First-principles data

tetragonal TiMoSi$_{4}$ [P4/mmm, no. 123] by r2SCAN meta-GGA -> volume per atom 14 A^3/atom
Sr3P2 [I-42d] by r2SCAN+rVV10 -> volume per atom 30 A^3/atom